compound & space group & functional & log moment slope with log volume & hydrostatic bulk modulus [GPa] \\
\hline
V2Ru3Ga & P4/mmm & r²SCAN & 8.07 & 248 \\
VPd5Ag2 & I4/mmm & r²SCAN & 1.50 & 156 \\